Calculated properties

With LAK with a full core hole on r²SCAN geometries, we obtain for an O atom (neighbours In at 2.05 Å (which has 4 O), In at 2.07 Å (5 O), In at 2.11 Å (5 O); 2.75 Å from the defect) at an O vacancy (charge 0; the missing O was bonded to 3 In; nearest metals In at 1.9 Å, In at 2.5 Å, In at 2.5 Å, In at 3.1 Å and In at 3.3 Å) in a-In-Zn-O (cation ratio In:Zn = 5:1) (1 eV broadening, energies calibrated against the measured ZnO peak) (remark: such values missed their lab check; a learned potential made the glass; it may ionize in a larger cell) an onset of the O K-edge absorption (where the cross-section reaches 0.25 Mb) of 531.52 eV, a centroid of the O K-edge absorption (over 528 to 548 eV) of 538.33 eV, a peak energy of the O K-edge absorption (1st of 3 peaks) of 532.9 eV, a peak energy of the O K-edge absorption (2nd of 3 peaks) of 535.7 eV and a peak energy of the O K-edge absorption (3rd of 3 peaks) of 538.8 eV.
Calculations on an O atom (neighbours Ga at 1.86 Å (which has 4 O), Zn at 1.94 Å (4 O), In at 2.21 Å (6 O)) in underdense amorphous InGaZnO4 of density 5.24 g/cm³ (defect-free quenched configuration #5, spectral broadening 1 eV, measured ZnO peak used as the energy calibration standard) with LAK with a full core hole on r²SCAN geometries (remark: such values missed their lab check; a learned potential made the glass) yield an onset of the O K-edge absorption (where the cross-section reaches 0.25 Mb) of 531.62 eV, a centroid of the O K-edge absorption (over 528 to 548 eV) of 538.37 eV, a peak energy of the O K-edge absorption (1st of 4 peaks) of 533.0 eV, a peak energy of the O K-edge absorption (2nd of 4 peaks) of 535.9 eV, a peak energy of the O K-edge absorption (3rd of 4 peaks) of 540.1 eV and a peak energy of the O K-edge absorption (4th of 4 peaks) of 542.6 eV.
Calculations on an O atom (neighbours Ga at 1.85 Å (which has 4 O), Ga at 1.88 Å (4 O), Zn at 1.97 Å (4 O)) in a-Ga-Zn-O (cation ratio Ga:Zn = 2:1) (defect-free, quenched sample 8, rearranged to a lower-energy structure, broadened by 1 eV, energy axis aligned to the experimental ZnO peak) with LAK with a full core hole on r²SCAN geometries (remark: such values missed their lab check; a learned potential made the glass) yield an onset of the O K-edge absorption (where the cross-section reaches 0.25 Mb) of 532.78 eV, a centroid of the O K-edge absorption (over 528 to 548 eV) of 538.57 eV and a peak energy of the O K-edge absorption (the only peak) of 534.0 eV.
With LAK with a full core hole on r²SCAN geometries, we obtain for an O atom (neighbours Ga at 1.91 Å (which has 3 O), Zn at 2.11 Å (4 O), In at 2.12 Å (5 O), In at 2.31 Å (6 O); 2.36 Å from the defect) at an O vacancy (charge 0; the missing O was bonded to 1 In, 1 Ga and 1 Zn; nearest metals Ga at 1.4 Å, In at 1.8 Å, Zn at 2.4 Å, Zn at 3.2 Å and Zn at 3.3 Å) in amorphous In-Ga-Zn oxide (In:Ga:Zn = 1:1:2) (1 eV broadening, energy scale calibrated to ZnO's measured peak) (remark: such values missed their lab check; a learned potential made the glass) an onset of the O K-edge absorption (where the cross-section reaches 0.25 Mb) of 531.26 eV, a centroid of the O K-edge absorption (over 528 to 548 eV) of 538.62 eV, a peak energy of the O K-edge absorption (1st of 3 peaks) of 532.4 eV, a peak energy of the O K-edge absorption (2nd of 3 peaks) of 536.8 eV and a peak energy of the O K-edge absorption (3rd of 3 peaks) of 538.7 eV.